YAm4N5 in I4/m, tetragonal was studied in DFT-r2SCAN, where its net moment equals 2.4 μB/atom.
Within r2SCAN+rVV10, Tl3Bi2SbSe6 in C2/m is found to have a distance to the next valence band of 1.00 eV.
C18H15Br2NO2 in Pc, monoclinic was studied in r2SCAN+rVV10, where its energy of formation equals -0.1 eV/atom.
FeScF6 in R-3, rhombohedral was studied in r2SCAN+U, where its net moment equals 0.0 μB/atom.
Within DFT-r2SCAN, Ca3TiTa3N8 in R-3m, rhombohedral is found to have a colour CIELAB (L*) of 60, a colour CIELAB (a*) of -5, a colour CIELAB (b*) of -7 and a colour CIELAB (C*) of 8.
C7H12ClCuN5O6 in P-1, triclinic was studied in r2SCAN+rVV10, where its energy above hull equals 198 meV/atom, its cohesive energy equals 4.52 eV/atom and its density equals 2.00 g/cm³.
Within DFT-r2SCAN, ScMgPdAl in F-43m is found to have a states at the Fermi level of 0.23 per eV per atom.
Rb2Y2NpSe6 in C2/m, monoclinic was studied in r2SCAN+rVV10, where its sizes of spin moments (with spin-orbit coupling, Np) equals 2.89 μB.
Within DFT-HSE06, Ta7(P2O7)8 in P-1 is found to have a sizes of the largest moments within atomic spheres (Ta) of 0.41 μB.
Within r2SCAN+rVV10, Sc4MgSb5 in Immm is found to have a unscreened plasma energy of free electrons of 2.57 eV, a least unscreened plasma energy over polarisations of 1.94 eV, a lowest plasmon of 15.42 eV, a sunlight absorbed by an opaque piece of 55 %, a daylight through a 10 nm film of 28 % and a width of hyperbolic range of 0.00 eV.
Within DFT-r2SCAN, AgCu2TeS in P21/m, monoclinic is found to have a width of hyperbolic range of 0.00 eV and a mean interband ε2 from 800 to 2500 nm of 15.
C10H9F2N3O in P-1, triclinic was studied in r2SCAN+rVV10, where its electron mass (at 8° from a) equals 2.8 m_e, its electron mass (at 12° from [01−1]) equals 6.6 m_e and its electron mass (at 10° from [011]) equals 41 m_e.
Mg3Rh7P4 in C2/m, monoclinic was studied in DFT-r2SCAN, where its elastic constant (C44) equals 53.7 GPa, its elastic constant (C55) equals 72.1 GPa, its elastic constant (C66) equals 73.3 GPa, its elastic constant (C15) equals 1.0 GPa, its elastic constant (C25) equals 1.6 GPa and its elastic constant (C35) equals 12.5 GPa.
CaCuScTe2S in Cmcm, orthorhombic was studied in DFT-r2SCAN, where its elastic constant (C11) equals 111 GPa, its elastic constant (C12) equals 30.6 GPa, its elastic constant (C13) equals 28.0 GPa, its elastic constant (C22) equals 93.2 GPa, its elastic constant (C23) equals 33.2 GPa and its elastic constant (C33) equals 108 GPa.
Within DFT-r2SCAN, ZrMnGa in Imma, orthorhombic is found to have an electrons per atom (filled shells, Zr 4d) of 3.1, a band centre from the Fermi level (filled shells, Zr 4d) of -1.85 eV, an electrons per atom (filled shells, Mn 3d) of 5.6, a band centre from the Fermi level (filled shells, Mn 3d) of -2.77 eV, an electrons per atom (filled shells, Ga 4s) of 1.1 and a band centre from the Fermi level (filled shells, Ga 4s) of -7.17 eV.
Within DFT-r2SCAN, HfZrNiSi2 in C2/m, monoclinic is found to have a unscreened plasma energy of free electrons of 2.89 eV, a least unscreened plasma energy over polarisations of 2.60 eV, a lowest plasmon of 18.58 eV, a sunlight absorbed by an opaque piece of 49 %, a daylight through a 10 nm film of 25 % and a width of hyperbolic range of 0.00 eV.
Within r2SCAN+SOC, Rb2BrF in P4/nmm, tetragonal is found to have a valence spin splitting of 0.00 meV, a valence spin splitting coefficient α of 0.00 eV Å, a conduction spin splitting of 0.00 meV and a conduction spin splitting coefficient α of 0.00 eV Å.
Ba3NiSn2O9 in P-3m1 was studied in r2SCAN+U, where its site moments (Ni) equals 1.09 μB.
V2GaC in R-3m was studied in DFT-r2SCAN, where its bulk modulus equals 167 GPa.
Tl3S5 in P-1 was studied in r2SCAN+rVV10, where its mean Bader basin volume (Tl) equals 29.6 Å³ and its mean Bader basin volume (S) equals 24.4 Å³.
CsTlB2Cl8 in R-3, rhombohedral was studied in r2SCAN+rVV10, where its electrons per atom (filled shells, Cs 5p) equals 6.0, its band centre from the valence band top (filled shells, Cs 5p) equals -5.88 eV, its electrons per atom (filled shells, Tl 6s) equals 2.0, its band centre from the valence band top (filled shells, Tl 6s) equals -2.68 eV, its electrons per atom (filled shells, Tl 6p) equals 0.7 and its electrons per atom (filled shells, B 2p) equals 2.1.
Within DFT-r2SCAN, Y3Sn2Si2 in C2/m, monoclinic is found to have a permittivity at 633 nm (ε1) of 3.2 and a permittivity at 633 nm (ε2) of 17.
Pd2PtAu2 in C2/m, monoclinic was studied in DFT-r2SCAN, where its plasma frequency equals 4.91 eV, its rms Fermi velocity equals 3.87 ×10⁵ m/s, its resistivity times mean free path equals 10.2 ×10⁻¹⁶ Ω m², its lowest plasma frequency equals 3.87 eV, its highest plasma frequency equals 6.13 eV and its resistivity times mean free path along best axis equals 7.99 ×10⁻¹⁶ Ω m².
La2NiBi4 in P-4m2, tetragonal was studied in r2SCAN+rVV10, where its colour CIELAB (L*) equals 69, its colour CIELAB (a*) equals 4, its colour CIELAB (b*) equals -2 and its colour CIELAB (C*) equals 4.
Within r2SCAN+rVV10, Ba2PdUS5 in Cmc21, orthorhombic is found to have an electrons per atom (filled shells, Ba 5p) of 6.0, a band centre from the Fermi level (filled shells, Ba 5p) of -12.64 eV, an electrons per atom (filled shells, Pd 4d) of 9.0, a band centre from the Fermi level (filled shells, Pd 4d) of -2.82 eV, an electrons per atom (filled shells, U 6d) of 2.6 and an electrons per atom (filled shells, U 5f) of 2.9.
Ta4MnCo in I422, tetragonal was studied in DFT-r2SCAN, where its interband ε2 (3 eV) equals 20 and its interband ε2 (5 eV) equals 11.
HfTi2NiIr2Al3 in Amm2, orthorhombic was studied in DFT-r2SCAN, where its states at the Fermi level equals 0.16 per eV per atom.
Within DFT-r2SCAN, hexagonal close-packed Li is found to have a mean Bader basin volume (Li) of 5.0 Å³.
Within DFT-r2SCAN, pyrochlore Gd2Hf2O7 is found to have a mean Bader basin volume (Gd) of 14.6 Å³, a mean Bader basin volume (Hf) of 9.9 Å³ and a mean Bader basin volume (O) of 13.9 Å³.
Within DFT-r2SCAN, Y3Pd3Al8 in Immm, orthorhombic is found to have a reflectance (450 nm) of 52 %, a reflectance (550 nm) of 54 %, a reflectance (633 nm) of 60 % and a reflectance (650 nm) of 61 %.
Within DFT-r2SCAN, Ra3SrSn2O6 in P-3m1 is found to have a distance to the next valence band of 0.73 eV.
Within DFT-r2SCAN, CuS in P63mc, hexagonal is found to have a quadrupole coupling size (S) of 4.91 MHz and a highest NQR line (S) of 2.46 MHz.